| compound | system | method | remark | ΔG‡(25 °C, largest rise from reactants or any earlier minimum) [kJ/mol] | per-bond log10 TST rate (rate in s⁻¹) for 1 M preassociated etchant at T = 25 °C |
|---|---|---|---|---|---|
| silicon nitride wet-etch step in which aqueous HF with HCl breaks the Si-N bond of the model cluster Si(OH)3-NHSiH3 | with 3 extra water molecules treated explicitly, 1 mol L⁻¹ preassembled etchant, via an associative pathway | ωB97M-V/SMD//B3LYP-D4 | this method missed its lab check; ωB97M-V's Si-N barriers are far below those from measured etch rates | 21.1 | 9.1 |